Experiment gives Rh2La (Fd-3m) a = 7.64 Å (C15 Cu2Mg type). HSE06+D3 predicts that C15 Rh2La has a length of lattice vector a of 7.490 angstrom.